Simulation summary

Q: What does transition-state theory on optB88-vdW//r2SCAN+rVV10 give for MoO2Br2 adsorbed on a full inhibitor layer of (dimethylamino)trimethylsilane (bound by SiMe3(NMe2) → SiC5H14N* + ½ H2; 2.0 per nm²) on clean (110) surface of tungsten (supercell area 1.48 nm², p_gas = 10 Pa) (remark: not checked against measurements; with estimated vibrations)?
A: The common logarithm of the fraction of sites occupied by the intact molecule at equilibrium at 400 °C, disregarding reactions is 0.0.

Q: What does transition-state theory on optB88-vdW//r2SCAN+rVV10 give for H2 adsorbed on amorphous Ta2O5 with 4.7 OH per nm², carrying the product of O-H* + RuCpEt(CO)2 → O-Ru(C5H5)(CO)2* + C2H6 (1.27 nm² cell, gas at 10 Pa) (remark: not checked against measurements; one patch of a glass that a learned potential made; the slab has a lower form)?
A: The common logarithm of the fraction of sites occupied by the intact molecule at equilibrium at 250 °C, disregarding reactions is -7.7.

Task: estimate the transition-state theory on HSE06-D3(BJ)//r2SCAN+rVV10 result for tricarbonyl(trimethylenemethane)ruthenium adsorbed on a full inhibitor layer of butanethiol (bound by BuSH → C4H9S* + H*; 0.7 per nm²) on dehydrated amorphous SiO₂ with 1.4 free OH groups per nm² and strained, exposed Si atoms (supercell area 1.45 nm², p_gas = 10 Pa) (remark: not checked against measurements; one patch of a glass that a learned potential made; the slab has a lower form; with estimated vibrations).
Answer: common logarithm of the fraction of sites occupied by the intact molecule at equilibrium at 250 °C, disregarding reactions -7.5

Task: estimate the transition-state theory on rev-vdW-DF2//r2SCAN+rVV10 result for H2 adsorbed on a full inhibitor layer of CF3COOH (bound by CF3COOH → C2O2F3* + ½ H2; 6.3 per nm²) on bare Ru(0001) (1.57 nm² cell, gas at 10 Pa) (remark: r2SCAN+rVV10 missed its lab check on layers' densities and losses).
Answer: common logarithm of the fraction of sites occupied by the intact molecule at equilibrium at 250 °C, disregarding reactions -6.5

Task: estimate the transition-state theory on optB88-vdW//r2SCAN+rVV10 result for bis(cyclopentadienyl)ruthenium adsorbed on hydroxylated rutile SnO₂(110) with terminal and bridging OH at 4.7 and 4.7 per nm² respectively (supercell area 1.29 nm², p_gas = 10 Pa) (remark: not checked against measurements; an electron probably moves on adsorption; sensitive to the slab's thickness).
Answer: common logarithm of the fraction of sites occupied by the intact molecule at equilibrium at 250 °C, disregarding reactions -5.1

Q: What does transition-state theory on r2SCAN+rVV10 give for tetrakis(dimethylamido)hafnium adsorbed on a full inhibitor layer of (dimethylamino)trimethylsilane (bound by SiMe3(NMe2) → SiC5H14N* + H*; 2.7 per nm²) on bare CoSi2(111), ending in a Si-Co-Si trilayer (1.10 nm² cell, gas at 10 Pa) (remark: not checked against measurements; with estimated vibrations)?
A: The common logarithm of the fraction of sites occupied by the intact molecule at equilibrium at 250 °C, disregarding reactions is -8.9.

Q: What does transition-state theory on r2SCAN+rVV10 give for (cyclopentadienyl)tris(dimethylamido)hafnium adsorbed on a full inhibitor layer of 1,3-dimethylimidazol-2-ylidene (bound by IMe + H* → C5H9N2*; 0.8 per nm²) on amorphous HfO2 with 6.7 OH per nm² (1.19 nm² cell, gas at 10 Pa) (remark: not checked against measurements; it binds more strongly between the inhibitors; one patch of a glass that a learned potential made; with estimated vibrations)?
A: The common logarithm of the fraction of sites occupied by the intact molecule at equilibrium at 250 °C, disregarding reactions is -6.4.

Task: estimate the transition-state theory on optB88-vdW//r2SCAN+rVV10 result for triisobutylaluminium adsorbed on a full inhibitor layer of butanethiol (bound by BuSH → C4H9S* + ½ H2; 5.9 per nm²), less one molecule per cell, on clean (110) surface of molybdenum (supercell area 1.54 nm², p_gas = 10 Pa) (remark: not checked against measurements; with estimated vibrations).
Answer: common logarithm of the fraction of sites occupied by the intact molecule at equilibrium at 250 °C, disregarding reactions -6.8

Q: What does transition-state theory on HSE06-D3(BJ)//r2SCAN+rVV10 give for methoxo(methyl)bis(methylcyclopentadienyl)hafnium adsorbed on amorphous Al₂O₃ slab terminated by 7.2 F per nm² (supercell area 2.22 nm², p_gas = 10 Pa) (remark: not checked against measurements; one patch of a glass that a learned potential made; the slab has a lower form)?
A: The common logarithm of the fraction of sites occupied by the intact molecule at equilibrium at 250 °C, disregarding reactions is 0.0.

Task: estimate the transition-state theory on optB88-vdW//r2SCAN+rVV10 result for Mo(CO)6 adsorbed on a full inhibitor layer of butylphosphonic acid (bound by BuPO3H2 → PC4H10O3* + ½ H2; 5.6 per nm²), less one molecule per cell, on pristine TiN(100) (supercell area 1.78 nm², p_gas = 10 Pa) (remark: not checked against measurements; its electronic state is in doubt; with estimated vibrations).
Answer: common logarithm of the fraction of sites occupied by the intact molecule at equilibrium at 250 °C, disregarding reactions -6.3

Task: estimate the transition-state theory on r2SCAN+rVV10 result for MoCl5 adsorbed on a full inhibitor layer of butanal (bound by butanal + H* → C4H9O*; 3.0 per nm²), less one molecule per cell, on monoclinic ZrO₂(1̄11), hydroxylated (4.5 bridging OH per nm²) (supercell area 1.33 nm², p_gas = 10 Pa) (remark: not checked against measurements; with estimated vibrations).
Answer: common logarithm of the fraction of sites occupied by the intact molecule at equilibrium at 400 °C, disregarding reactions -2.7

Q: What does transition-state theory on HSE06-D3(BJ)//r2SCAN+rVV10 give for HfCl4 adsorbed on GaN(0001) fully covered by OH and H₂O in a 3:1 ratio, one per top Ga site (supercell area 1.05 nm², p_gas = 10 Pa) (remark: not checked against measurements; includes a surface proton's move; the polar slab has an unscreened field; the slab has a lower form)?
A: The common logarithm of the fraction of sites occupied by the intact molecule at equilibrium at 250 °C, disregarding reactions is 0.0.